DFT results

compound; system; functional; remark; adsorption energy for molecular (undissociated) adsorption, negative if favorable [eV]
bare Mo(110) surface; octylphosphonic acid adsorbed, 1.54 nm² supercell; rev-vdW-DF2//r2SCAN+rVV10; "this method missed its lab check on desorption; crowded by its periodic images"; -2.13
β-Si₃N₄(0001) with mixed OH/NH termination (6.0 and 6.0 groups per nm², respectively); "HfCl4 adsorbed on a full inhibitor layer of (dimethylamino)trimethylsilane (bound by SiMe3(NMe2) + H* → SiC3H9* + C2H7N; 2.0 per nm²), 1.50 nm² supercell"; ωB97M-V//r2SCAN+rVV10; "not checked against measurements; the slab has a lower form"; -0.40
amorphous SiO₂ surface with an OH density of 4.1 nm⁻²; "bis(ethylcyclopentadienyl)ruthenium adsorbed on a full inhibitor layer of benzotriazole (bound by benzotriazole + OH* → C6H4N3* + H2O; 2.1 per nm²), less one molecule per cell,, 1.45 nm² supercell"; optB88-vdW//r2SCAN+rVV10; "not checked against measurements; a better pose may have been missed; one patch of a glass that a learned potential made; the reference layer relaxed to a lower form; the slab has a lower form"; -1.16
clean TiN(100) surface; "bis(ethylcyclopentadienyl)ruthenium adsorbed on a full inhibitor layer of bis(dimethylamino)dimethylsilane (bound by SiMe2(NMe2)2 → SiC4H12N* + C2H6N*; 1.1 per nm²), 1.78 nm² supercell"; rev-vdW-DF2//r2SCAN+rVV10; not checked against measurements; -0.65
amorphous Al₂O₃ surface with an OH density of 7.2 nm⁻²; "GaCl3 adsorbed on a full inhibitor layer of (dimethylamino)trimethylsilane (bound by SiMe3(NMe2) + H* → SiC3H9* + C2H7N; 2.7 per nm²), 1.11 nm² supercell"; optB88-vdW//r2SCAN+rVV10; "not checked against measurements; one patch of a glass that a learned potential made; the slab has a lower form"; -1.27
bare Ru(0001) surface; "tricarbonyl(trimethylenemethane)ruthenium adsorbed on a full inhibitor layer of butylamine (bound by BuNH2 → C4H10N* + ½ H2; 2.5 per nm²), 1.57 nm² supercell"; r2SCAN+rVV10; "not checked against measurements; it binds more strongly between the inhibitors"; -0.63
bare Cu(111) surface; "bis(ethylcyclopentadienyl)ruthenium adsorbed on a full inhibitor layer of 1-hexyne (bound by BuCCH → C6H9* + ½ H2; 6.1 per nm²), 1.48 nm² supercell"; rev-vdW-DF2//r2SCAN+rVV10; not checked against measurements; -0.36
bare W(110) surface; "H2 adsorbed on a full inhibitor layer of pyridine (bound by pyridine → C5H4N* + ½ H2; 4.7 per nm²), 1.48 nm² supercell"; optB88-vdW//r2SCAN+rVV10; r2SCAN+rVV10 missed its lab check on layers' densities and losses; -0.08
amorphous HfO₂ surface with an OH density of 6.7 nm⁻²; "tetrakis(tert-butoxo)hafnium adsorbed on a full inhibitor layer of aniline (bound by aniline + OH* → C6H6N* + H2O; 4.2 per nm²), less one molecule per cell,, 1.19 nm² supercell"; r2SCAN+rVV10; "not checked against measurements; crowded by its periodic images; one patch of a glass that a learned potential made"; -1.16